Crystal  System  Method  Remark  Result
OH-covered monoclinic HfO2(-111) (2.3 terminal OH nm⁻², 2.3 bridging OH nm⁻²)  band of the Si-Cl stretch of Cl bonded to Si (mixed with the skeletal bend at Si bonded to three Cl and two O; one mode per cell) at the reacting site after the step O-H* + SiCl4 → O-SiCl3* + HCl, lateral cell size 1.3 nm²  rev-vdW-DF2  not checked against measurements; the product may have lower forms  out-of-plane IR intensity per cell 24 km/mol
the reaction SiH2Cl2* → SiH2Cl* + Cl* on Si-terminated C54-TiSi2(111) precovered with 3.7 N(CH3)2 per nm²  1.36 nm² cell  RPBE//rev-vdW-DF2  the layer rearranges into a higher form than its reference, and a lower one may exist; any barrier to entering the layer is left out  apparent activation energy relative to the gas-phase reactant 1.98 eV